DFT results

wurtzite GaN with Li on 16.7% of the cation sites and Ta on 16.7% of the cation sites, stress-free, one quasi-random Ga32Li8Ta8N48 cell by HSE06 on r²SCAN+rVV10 geometries (remark: this method missed its lab check) => calculated band gap (counting any defect levels) 1.35 eV